We ran GGA-PBEsol on Ag2CuSn (P21/m) (-2.25% biaxial strain in the (010) plane) and found that its electronic density of states near the Fermi level (within about 0.2 eV) is 0.251 states/eV per atom, its ΔE vs. the undeformed cell is 7.732 meV per atom and its average in-plane stress (σ_xx + σ_yy)/2 (tensile > 0) is -3.131 GPa.
We ran GGA-PBEsol on MoNbN (P3m1, No. 156) (on the lattice of TaNbN) and found that its electronic density of states near the Fermi level (within about 0.2 eV) is 0.672 states/eV per atom and its average Fermi velocity is 5.238 10⁵ m/s.
We ran rev-vdW-DF2 on ZrNbCN (P4/mmm, No. 123) and found that its electronic density of states near the Fermi level (within about 0.2 eV) is 0.369 states/eV per atom, its average Fermi velocity is 7.725 10⁵ m/s, its G_Hill is 179.0 GPa, its Young's modulus (Voigt–Reuss–Hill average) is 439.8 GPa, its C11 is 465.8 GPa and its C12 is 217.8 GPa.
We ran r2SCAN meta-GGA on TiNbO4 (I-4m2, No. 119) and found that its electronic density of states near the Fermi level (within about 0.2 eV) is 0.426 states/eV per atom, its spin polarization near E_F is 78.84 % and its maximum atom-resolved spin moment is 0.400 μB.
When Ni2InSn (Fm-3m, No. 225) is calculated with PW91, the electronic density of states near the Fermi level (within about 0.2 eV) is 0.306 states/eV per atom and the average Fermi velocity is 8.491 10⁵ m/s.
We ran rVV10 on PtNi3Ge2Si2 (P4mm, No. 99) (-3% biaxial strain in the (001) plane, other dimensions held) and found that its electronic density of states near the Fermi level (within about 0.2 eV) is 0.315 states/eV per atom.
As measured, W (Im-3m) has a shear modulus of 161 GPa (approximate value), a Young's modulus of 411 GPa (bcc), a C11 of 501 GPa (bcc, single crystal, 298 K) and a C12 of 199 GPa (single crystal, 298 K). When W (Im-3m) is calculated with GGA-PBEsol, the electronic density of states near the Fermi level (within about 0.2 eV) is 0.450 states/eV per atom, the average Fermi velocity is 8.245 10⁵ m/s, the G_Hill is 157.0 GPa, the Young's modulus (Voigt–Reuss–Hill average) is 405.8 GPa, the C11 is 547.8 GPa and the C12 is 215.1 GPa.
When KCdWNbO6 (F-43m, No. 216) is calculated with RPBE, the electronic density of states near the Fermi level (within about 0.2 eV) is 0.288 states/eV per atom.
We ran DFT-LDA on Hg2AsI (R3m) and found that its electronic density of states near the Fermi level (within about 0.2 eV) is 0.101 states/eV per atom.
We ran GGA-PBEsol on C49 TiSi2 and found that its electronic density of states near the Fermi level (within about 0.2 eV) is 0.263 states/eV per atom.
We ran DFT-LDA on GdRh3B (Pm-3m) (-3.6% uniaxial strain along [001], other dimensions held) and found that its electronic density of states near the Fermi level (within about 0.2 eV) is 0.658 states/eV per atom, its spin polarization near E_F is 0.02 % and its maximum atom-resolved spin moment is 6.905 μB.
We ran r2SCAN meta-GGA on rock-salt NbC (+2.4% biaxial strain in the (001) plane) and found that its electronic density of states near the Fermi level (within about 0.2 eV) is 0.374 states/eV per atom, its average Fermi velocity is 8.102 10⁵ m/s, its ΔE vs. the undeformed cell is 27.95 meV per atom and its average in-plane stress (σ_xx + σ_yy)/2 (tensile > 0) is 15.90 GPa.
When Sc2Nb2CN3 (R-3m) is calculated with GGA-PBEsol, the electronic density of states near the Fermi level (within about 0.2 eV) is 0.327 states/eV per atom.
When Ni3CoN (R3m, No. 160) is calculated with GGA-PBE, the electronic density of states near the Fermi level (within about 0.2 eV) is 1.053 states/eV per atom, the spin polarization near E_F is -19.17 % and the maximum atom-resolved spin moment is 0.339 μB.
We ran GGA-PBEsol on α-Ta (+1.5% biaxial strain in the (001) plane, other dimensions held) and found that its electronic density of states near the Fermi level (within about 0.2 eV) is 1.350 states/eV per atom, its average Fermi velocity is 5.899 10⁵ m/s and its average in-plane stress (σ_xx + σ_yy)/2 (tensile > 0) is 6.260 GPa.
We ran GGA-PBE on HfNbTi2Si4 (Pmmm) (+1.6% biaxial strain in the (100) plane) and found that its electronic density of states near the Fermi level (within about 0.2 eV) is 0.580 states/eV per atom, its ΔE vs. the undeformed cell is 5.061 meV per atom and its average in-plane stress (σ_xx + σ_yy)/2 (tensile > 0) is 3.002 GPa.